DFT results

With r2SCAN ΔSCF on HSE06 geometries, we obtain for an O atom (bonded to 2 Si at 1.64 to 1.69 Å with an angle of 144°; 3.4 Å from the defect's centre; 1.2 Å into the amorphous SiO2 from the Si/SiO2 interface at the channel's lower face) at a Si dangling bond (backed by three Si) (charge 0; spin moment 1 μB; 0.5 Å into the Si from the Si/SiO2 interface at the channel's lower face) in a stack of HfO₂/SiO₂/Si(001) structure with nitridation of the SiO₂ layer (remark: atoms' shifts narrowly missed their lab check; one small model of the interface; the mean of any spin-split line) a defect-induced shift in the O 1s binding energy of the same atom of -0.01 eV.